formula  symmetry  theory  hole eff. mass (b direction) [m_0]  hole effective mass along the c axis [m_0]  hole effective mass along [100] [m_0]
MnMoS4  Cmm2, #35  r2SCAN+rVV10  0.92  1.4  1.5